First-principles data

hybrid DFT (HSE06) run on elpasolite Cs2LiTmCl6 (remark: 4f levels left out) finished: calculated bandgap = 6.63 eV
DFT (r2SCAN) run on ErNi2P2 (I4/mmm) finished: unscreened plasma frequency ωp from the r²SCAN functional = 4.28 eV, r2SCAN resistivity of a square wire of width 8 nm at 300 K = 25.9 micro-ohm cm, electrical resistivity due to phonon scattering at 77 K, calculated with Ziman's formula and the r2SCAN functional = 2.26 micro-ohm cm, τ_Drude (300 K, r2SCAN) = 15.5 fs, r2SCAN phonon-limited TCR at 300 K = 0.382 % per K, ρ_max/ρ_min over crystal directions = 1.50
DFT (r2SCAN) run on La4IrO7 (C2/m) finished: shear modulus μ = 53 GPa, Young's modulus E = 139 GPa
DFT (r2SCAN) run on Mn2Pd5Au5 (C2/m), (311) slab finished: electron work function = 4.89 eV
r2SCAN+U run on TiV2O4 (Fd-3m) finished: shear modulus μ = 68 GPa, Young's modulus E = 181 GPa
Boltzmann equation in r2SCAN run on KBrO3 (potassium bromate) (R3m) finished: average relative linewidth ⟨Γ/ω⟩ at 300 K from the r2SCAN phonon Boltzmann equation = 25.90 %
HSEsol run on Li2Tl2GeTe4 (Ibam) finished: magnetic moment = 0.00 Bohr magnetons per atom
DFT-PBEsol run on BaLa2O2 (I4/mmm) finished: ΔEf = -2.23 eV atom⁻¹
DFT (r2SCAN) run on La4Ge2Bi (I-42d), (301) slab finished: surface energy = 0.87 J/m²
DFT (r2SCAN) run on K2PdS2 (Immm) finished: highest principal lattice thermal conductivity (LTC) at 300 K from an r2SCAN phonon BTE calculation = 7.05 W m⁻¹ K⁻¹
hybrid DFT (HSE06) run on Rb2Zn3O4 (C2/c) finished: calculated direct gap Eg^dir = 3.13 eV
r2SCAN+rVV10 run on Sc3SiSe2 (C2/c) finished: shear modulus μ = 59 GPa, Young's modulus E = 144 GPa
the Bethe-Salpeter equation for an X-ray absorption spectrum (on r2SCAN's bands) run on K4Ti2(O2)2F8·H2O (C2/c) (remark: at one of O's 3 sites) finished: BSE absorption cross-section at the first O K-edge peak = 5.76 Mb
DFT (r2SCAN) run on MgCdO2 (R-3m) finished: r2SCAN phonon thermal conductivity in the a direction at 300 K from Boltzmann transport theory = 9.05 W m⁻¹ K⁻¹, component of the lattice thermal conductivity tensor along b at 300 K (DFT-r2SCAN, BTE) = 9.05 W m⁻¹ K⁻¹, κL,c(300 K) from DFT (r2SCAN) + phonon BTE = 8.11 W m⁻¹ K⁻¹, Λ at κ_cum/κL = 0.5 (r2SCAN phonon BTE, 300 K) = 19.7 nm, directionally averaged lattice thermal conductivity κl at 300 K for a monoisotopic composition (Peierls–Boltzmann equation, r2SCAN) = 8.97 W m⁻¹ K⁻¹, four-phonon scattering fraction for heat-carrying modes at 300 K from the Boltzmann transport equation with r2SCAN = 7.8 %
r2SCAN+rVV10 run on CoIn4 (Im-3m) finished: ΔEf = 0.01 eV atom⁻¹
DFT-PBEsol run on Y4BS3 (Cmmm) finished: atomic volume = 20.1 Å^3/atom